Computed values

DFT-HSE06 gives CaEu(OH)₂I₂ (Cm) a theoretical minimum direct energy gap of 2.91 eV and a theoretical band gap with SOC of 2.57 eV.